{"formula": "Ca2HfGeO6", "sg": "I4/m", "xc": "TASK", "calculated band gap [eV]": 5.86}
{"formula": "FeTe", "sg": "Fm3̄m, No. 225", "xc": "PBEsol+DMFT", "remark": "not the ground state", "calculated band gap [eV]": 0.00}
{"formula": "Cd₄SSe₂Te", "sg": "P4̄m2, No. 115", "xc": "PBE0-1/3", "calculated band gap [eV]": 2.60}
{"formula": "AgKC₂N₂", "sg": "R3̄m, No. 166", "case": "-2% [11̄00] uniaxial strain", "xc": "HSE06 hybrid DFT", "calculated band gap [eV]": 4.60}